PtPdSi2 (Pmn21), -3% biaxial strain in the (001) plane | LAK | DOS near E$_{F}$ (about ±0.2 eV) 0.239 states/eV per atom
FeB-type titanium monosilicide (#62) | DFT-PBEsol | DOS near E$_{F}$ (about ±0.2 eV) 0.299 states/eV per atom